Calculated properties

Q: What does PBEsol give for Ni<sub>5</sub>Pb (R32, rhombohedral) (remark: without LO-TO splitting)?
A: The highest phonon wavenumber at q = 0 (without LO–TO splitting) is 260 1/cm.

Task: estimate the PBEsol result for Ba<sub>3</sub>CaTa<sub>2</sub>O<sub>9</sub> (barium calcium tantalate) (P-3m1, trigonal).
Answer: volume per atom 14 Å3/atom

Task: estimate the HSE06 result for ordered Mg<sub>0.5</sub>Hg<sub>0.5</sub>S (Pmc2<sub>1</sub>, orthorhombic).
Answer: heat of formation -0.9 eV/atom

Task: estimate the PBEsol+D3(BJ) result for α-AgGaO2 (R-3m) (+3% shear strain between [11-20] and [0001]).
Answer: E<sub>strain</sub> 0.437 meV atom⁻¹ and shearing stress (τ) 0.400 GPa